DFT results

Calculations on Mo4Nb2N3 in C2/m with DFT (PBE) yield a mean distance d_avg of the 3 nearest atoms from the Mo site of 2.113 Å.